First-principles data

MoP (molybdenum monophosphide) (P-6m2) by DFT-PBEsol -> line resistivity at 8 nm linewidth and 300 K (square cross-section) 16.4 micro-ohm cm